DFT results

Stillinger-Weber (force field) predicts that HgCdSTe (space group P3m1, No. 156) has a volume of 29.1 Å³/atom.

rev-vdW-DF2 predicts that B3N2As (space group P-6m2, No. 187) (remark: without LO-TO splitting) has a top optical phonon of 1400 cm-1.

DFT (PBEsol) gives SnHfSi2O8 (space group Pm, No. 6) ((001) in-plane biaxial strain of +3%) a hole mass (harmonic mean over directions) of 1.742 m_e and a mean in-plane stress, positive in tension of 9.583 GPa.

DFT (PBEsol) predicts that ThCN (space group C2/m, No. 12) ((100) in-plane biaxial strain of +1%) (remark: doubtful: the cell isn't fully relaxed) has a static permittivity of 20.1.